{"formula": "Ba2CaAl2P4", "sg": "C2/m", "case": "Al vacancy, in the growth that favours it most", "xc": "r2SCAN+rVV10 with HSE06 band edges", "defect formation energy at mid-gap [eV]": 1.46}
{"formula": "CuHg2BS4", "sg": "I-4", "case": "B-site Si (Si_B), in the growth that favours it most", "xc": "r2SCAN with HSE06 band edges", "remark": "further charges may be stable", "energy of formation for net charge +1 with the electron chemical potential at the VBM [eV]": -0.57, "energy of formation for net charge 0 with the electron chemical potential at the VBM [eV]": 0.68}
{"formula": "Cr3(PO4)2", "sg": "P21/c", "case": "neutral O monovacancy (V_O), site 4e at 0.22 0.67 0.82, O-rich", "xc": "r2SCAN+U", "formation enthalpy [eV]": 4.39}
{"formula": "K2PbO2(010) surface", "sg": "P-1", "case": "outermost layer Pb, subsurface K", "xc": "r²SCAN", "outward shift δz of outer Pb atoms with respect to mid-slab [angstrom]": -0.30}
{"formula": "Co2Mn0.25Nb0.75Ga", "sg": "Fm-3m", "case": "random solid solution", "xc": "r²SCAN", "mean abs. μ_spin in Co spheres [μ_B]": 1.03, "mean abs. μ_spin in Nb spheres [μ_B]": 0.14, "mean abs. μ_spin in Mn spheres [μ_B]": 3.35}
{"formula": "CdZn4Se5", "sg": "I-4m2", "case": "(001) surface, ending in half a plane of Zn over Se, Zn, Se and Cd, from the bulk band edges", "xc": "HSE", "E_vac − E_VBM [eV]": 5.99}
{"formula": "SmNiO3(010) surface", "sg": "Pnma", "case": "outermost layer SmO, subsurface O", "xc": "r²SCAN", "work function φ [eV]": 3.00}
{"formula": "Al11O15N", "sg": "P1", "case": "N-site S (S_N)", "xc": "r2SCAN with HSE06 band edges", "remark": "further charges may be stable", "no. of unpaired electrons for defect charge +1": 0.00, "no. of unpaired electrons for defect charge 0": 1}